DFT results

crystal, space group, method, pressure coefficient of the highest-frequency mode [cm-1/GPa], mode Grüneisen parameter of the highest-frequency phonon, minimum phonon Gruneisen parameter with a low-frequency cutoff of 50 cm-1, B [GPa]
Ti3VN4, Pm-3m, DFT-r2SCAN, 3.0, 1.47, 0.74, 288
MnTa2O6, P42/mnm, r2SCAN+U, 4.4, 0.97, -5.8, 195
orthorhombic VO(SO4), -, r2SCAN+U, 2.3, 0.10, -4.6, 53
Nb3B2, P4/mbm, DFT-r2SCAN, 4.4, 1.67, 1.08, 243